{"formula": "clean TiN(100) with adsorbed N2", "case": "molecular adsorbate, areal density 0.86 nm⁻²", "xc": "rev-vdW-DF2", "remark": "the program warned about an electronic state", "shortest bond from adsorbate N to surface Ti [Å]": 2.17}